With PBE, we obtain for γ-Nb5Si3 a ρ_calc of 6.96 g/cm³, an E_hull (compound itself excluded from the hull) of 92 meV atom⁻¹, an energy of cohesion of 6.67 eV atom⁻¹ and a D(E_F) of 0.61 per eV per atom. Experiment gives it a density of 7.05 g/cm³ (hexagonal, stabilized by carbon, nitrogen and boron).